AlCr3Hf2 in R-3m, Ge(Al) center, 1-in-4 replacement / r²SCAN+SOC / energy of substitution: -0.61 eV
chlorargyrite (silver monochloride) / DFT (LDA) (remark: doubtful: it includes the strain energy of another functional's geometry) / formation enthalpy: -0.47 eV atom⁻¹ [experiment: formation enthalpy -127.1 kJ/mol (298 K)]
(101)-oriented Al5CoIr4 surface in P4/mmm, 11.6 Å thick film / hybrid DFT (HSE06) (remark: doubtful: it includes the strain energy of another functional's geometry) / specific surface energy: 3.13 J m⁻²
Co3Fe3Ni4 in P3m1, Zn(Co) center (next to 6 Co, 3 Fe and 3 Ni), dopant: Zn, 16.7% / DFT (r2SCAN) / lattice parameter along the a axis: 2.493 Å / unit-cell edge length c: 20.57 Å / average of the 12 shortest interatomic distances from the doping site: 2.543 Å / relative change in volume per atom: 1.227 %
RbNaHgF6 in P312, neutral Rb interstitial, 27-atom cell / r²SCAN+D4 (remark: doubtful: the average over energy may be far from the value at the Fermi level itself, and can even change the other way) / DOS near E_F (about ±0.4 eV): 0.588 states/eV per atom
(100)-oriented InN3ScY surface in P4/nmm, 9.9 Å thick film / DFT (LDA) / CBM depth below vacuum: 3.63 eV
In6AlGaSe6S2 in P1 / PBE0 / computed electronic band gap: 2.24 eV
Ag2BiSbSe4 in Imma, Te substituting for Se (next to 3 Ag, 1 Bi and 2 Sb), 1 in 16 / PET-OMat-S (machine-learned potential) / energy of substitution: 0.24 eV
CoPt4Ni in P4/mmm / EAM (force field) / wavenumber of the lowest-lying optical phonon at the Brillouin zone centre (negative if imaginary): 58.51 cm^-1
Mn2CrGeN in I4/mcm / DFT (PBEsol) (remark: doubtful) / formation enthalpy: -0.40 eV atom⁻¹
BaMgGa in P4/nmm / hybrid DFT (HSE06) / DOS near E_F (about ±0.4 eV): 0.571 states/eV per atom
Hf2S4Se2Ta in P3m1, neutral Se(Ta) center, cell size N_atoms = 36 / DFT (r2SCAN) / DOS near E_F (about ±0.4 eV): 0.221 states/eV per atom
Zr3Ni2Si4 in C2/m / DFT (PBEsol) / wavenumber of the lowest-lying optical phonon at the Brillouin zone centre (negative if imaginary): 106.1 cm^-1
(100)-oriented CaNiSi3 surface in I4mm, 8.1 Å thick film / BLYP (remark: doubtful: it includes the strain energy of another functional's geometry) / specific surface energy: 0.50 J m⁻²
Ba4Au2S4BrCl in P2/m / hybrid DFT (HSE06) (remark: doubtful: the cells may differ in a second way, such as a distortion that only some of them made, so their differences needn't come from the stated change) / computed electronic band gap: 3.12 eV
Pd4YZn8 in C2/m, neutral Y(Pd) center, supercell size: 26 atoms, reference: pure elements / SevenNet-0 (machine-learned potential) / E_f: 1.68 eV
NiAsS in P213 / DFT (r2SCAN) / DOS near E_F (about ±0.4 eV): 0.498 states/eV per atom
(110)-oriented S4SnV surface in Imma, 9.8 Å thick film / DFT (r2SCAN) / DOS near E_F (about ±0.2 eV): 0.210 states/eV per atom / largest local spin magnetic moment μ_spin: 1.387 μB
InLa2Zn in P4/mmm / DFT (r2SCAN) / lattice parameter along the a axis: 3.839 Å / unit-cell edge length c: 7.789 Å
americium monophosphide (AmP) in Fm-3m / DFT (LDA) / computed electronic band gap: 0.00 eV
(0001)-oriented AlFe2 surface in P-3m1, 5.1 Å thick film / DFT (LDA) (remark: doubtful) / specific surface energy: 2.28 J m⁻²
Nb2RuB2 in P4/mnc, C substituting for B, 1 in 16 / hybrid DFT (HSE06) / energy of substitution: 1.56 eV
CaI6Sr2, isolated sheet / hybrid DFT (HSE06) / E_vac − E_VBM: 7.56 eV
dicesium selenide (Cs2Se) in Fdd2, (010)-oriented surface, 9.6 Å thick film / hybrid DFT (HSE06) / E_vac − E_VBM: 3.03 eV
Pt3SeTe2 in R32 / mBEEF / formation enthalpy: -0.21 eV atom⁻¹
(001)-oriented B3IrNb surface in Cmcm, 6.3 Å thick film / DFT (r2SCAN) / specific surface energy: 2.58 J m⁻²
(100)-oriented LaMnP2Ru surface in I-4m2, 6.0 Å thick film / hybrid DFT (HSE06) / magnetic moment: 0.73 μ_B/atom
(010)-oriented ordered Cd0.2Hg0.4Zn0.4Se surface in Imm2, 6.3 Å thick film / DFT (r2SCAN) / CBM depth below vacuum: 4.26 eV
magnesium tetraboride (MgB4) in Pnma, (001)-oriented surface, 7.4 Å thick film / DFT (r2SCAN) / avg. NN distance r_NN: 1.807 Å / slab thickness between the outermost nuclei: 5.958 Å / min. internuclear distance: 1.625 Å
ordered Hf0.25Ti2.75N4 in Pm / DFT (PBEsol) / maximum zone-centre vibrational frequency of the computational cell: 793.6 cm^-1
AgBrCl2ILiTl2 in Pmm2 / hybrid DFT (HSE06) / volume per atom: 30.9 Å³/atom
N2Zr5 in P-1, neutral Va(N) center, cell size N_atoms = 28 / HISS / DOS near E_F (about ±0.4 eV): 0.466 states/eV per atom